Simulation summary

rSCAN predicts that intermetallic TiTaWAl in P4mm, No. 99 has a ΔE_f of -0.25 eV/atom.
r2SCAN predicts that NaPVO4 in I-4 has a ΔE_f of -2.22 eV/atom.